Calculated properties

* ZrSiO4 (P21212): DFT (r2SCAN) direction-averaged hole mass mh (harmonic mean) 1.567 m0
* perovskite BaSnO3, -1.5% [001] uniaxial strain: DFT-PBE calculated bandgap energy 0.44 eV [experiment: unstrained BaSnO3 (perovskite, Pm-3m): band gap = 3.1 eV]